[hybrid DFT (HSE06)] monoclinic hafnium(IV) oxide, F incorporated on the O sublattice adjacent to Al incorporated on the Hf sublattice, charge +1, spin 1/2, on the O site with 3 Hf at a mean 2.08 Å, about C1 symmetry, nucleus: Hf with 7 O at 2.02 to 2.28 Å, 2.12 Å from the atom with the most spin (remark: a lower, rearranged state exists; the isotropic part lacks core polarization): principal component of A(¹⁷⁷Hf) with the smallest absolute value = -21.0 MHz, ¹⁷⁷Hf principal hyperfine coupling constant (middle by magnitude) = -22.1 MHz, ¹⁷⁷Hf principal hyperfine coupling constant (largest in magnitude) = -24.0 MHz